crystal	space group	observed	method	result
LaAsSe	C2/m	-	r²SCAN+rVV10	density 6.30 g/cm^3; E_coh 5.14 eV atom⁻¹
triclinic palladium hafnium oxide PdHf2O5	P1	-	r2SCAN meta-GGA	density 9.36 g/cm^3; formation energy ΔE_cp relative to the most competing phases 84 meV per atom; E_coh 6.79 eV atom⁻¹
monoclinic Zr3CO4	P2_1/m	-	r²SCAN+rVV10	density 6.07 g/cm^3; formation energy ΔE_cp relative to the most competing phases 69 meV per atom; E_coh 7.67 eV atom⁻¹; electronic DOS g(E_F) 0.03 per eV per atom
Ta5N3	P21	-	r2SCAN meta-GGA	density 15.32 g/cm^3; formation energy ΔE_cp relative to the most competing phases 49 meV per atom; E_coh 7.83 eV atom⁻¹; electronic DOS g(E_F) 0.34 per eV per atom
monoclinic lithium iron nitride LiFe4N4	P2_1/m	-	r2SCAN meta-GGA	density 4.91 g/cm^3; formation energy ΔE_cp relative to the most competing phases 105 meV per atom; E_coh 4.51 eV atom⁻¹; electronic DOS g(E_F) 0.24 per eV per atom
trigonal Cd3TeO5	P3_121	-	r²SCAN+rVV10	density 7.10 g/cm^3; formation energy ΔE_cp relative to the most competing phases 58 meV per atom; E_coh 3.56 eV atom⁻¹
monoclinic Mg-Cu-Zn compound Mg4Cu3Zn11	C2/m	-	r2SCAN meta-GGA	density 6.25 g/cm^3; E_coh 2.08 eV atom⁻¹; electronic DOS g(E_F) 0.224 per eV per atom
monoclinic lithium calcium nickel nitride LiCa6Ni5N6	P2/m	-	GGA-PBEsol	density 3.97 g/cm^3; formation energy ΔE_cp relative to the most competing phases 8 meV per atom; electronic DOS g(E_F) 0.28 per eV per atom
monoclinic Ca-Mg-Hg-Bi compound CaMg3Hg2Bi4	P2/m	-	r²SCAN+rVV10	density 7.76 g/cm^3; formation energy ΔE_cp relative to the most competing phases 116 meV per atom; E_coh 2.22 eV atom⁻¹; electronic DOS g(E_F) 0.07 per eV per atom
cubic thorium molybdenum oxide Th2Mo2O7	Fd-3m	-	r²SCAN+U	density 8.46 g/cm^3; formation energy ΔE_cp relative to the most competing phases 95 meV per atom
orthorhombic yttrium scandium vanadium oxide YScVO4	Pnma	-	r²SCAN+U	density 5.15 g/cm^3; formation energy ΔE_cp relative to the most competing phases 64 meV per atom
orthorhombic tin ruthenium selenide SnRu2Se4	Pca2_1	-	r²SCAN+rVV10	density 7.83 g/cm^3; formation energy ΔE_cp relative to the most competing phases 89 meV per atom; E_coh 4.37 eV atom⁻¹
hexagonal MgTe (magnesium telluride)	P6_3/mmc	MgTe (hexagonal, P63mc): density = 3.86 g/cm³; MgTe (phase not stated): cohesive energy = 2.86 eV per atom (heats of formation)	r²SCAN+rVV10	density 4.85 g/cm^3; formation energy ΔE_cp relative to the most competing phases 27 meV per atom; E_coh 3.16 eV atom⁻¹
orthorhombic barium calcium platinum arsenide BaCaPtAs2	Cmc2_1	-	r2SCAN meta-GGA	density 6.76 g/cm^3; formation energy ΔE_cp relative to the most competing phases 12 meV per atom; E_coh 4.31 eV atom⁻¹
LiFeV2O7	Cc	-	r²SCAN+U	density 3.21 g/cm^3; formation energy ΔE_cp relative to the most competing phases 11 meV per atom
monoclinic lanthanum aluminum zirconium oxide LaAlZrO5	C2	-	r2SCAN meta-GGA	density 6.12 g/cm^3; formation energy ΔE_cp relative to the most competing phases 76 meV per atom; E_coh 7.02 eV atom⁻¹